Compound; System; Theory; Remark; ΔE_rxn (electronic) [eV]; ΔG_rxn (200 °C, each gas at 1 bar) [eV]; ΔG_rxn (300 °C, each gas at 1 bar) [eV]; ΔG_rxn (400 °C, each gas at 1 bar) [eV]
the reaction Nb(N(CH3)2)5(g) + 2 SiCl4(g) + 3/2 H2(g) → NbSi2(s) + 5 HCN(g) + 5 CH4(g) + 8 HCl(g); -; RPBE//rev-vdW-DF2; this method missed its lab check, putting depositions too far uphill; 8.05; -2.83; -4.83; -6.82
reaction Ru(C6H6)(tmm)(g) + 4 CH3CH2OH(g) → Ru(s) + 4 CH3CHO(g) + 5 C2H4(g); tmm: trimethylenemethane; RPBE//rev-vdW-DF2; this method missed its lab check, putting depositions too far uphill; 1.83; -2.14; -2.84; -3.54
the reaction 3 Cu(P(CH3)3)Cp(g) + 4 Al(C2H5)3(g) → Cu3Al(s) + 3 AlCp(g) + 3 P(CH3)3(g) + 12 C2H4(g) + 6 H2(g); -; optB88-vdW//rev-vdW-DF2; this method missed its lab check, putting depositions too far uphill; 10.96; -1.29; -3.45; -5.57
the reaction W(C6H6)2(g) + 2 SiH3CH3(g) → WSi2(s) + 7 C2H2(g) + 5 H2(g); -; optB88-vdW//rev-vdW-DF2; this method missed its lab check, putting depositions too far uphill; 14.41; 7.03; 5.72; 4.38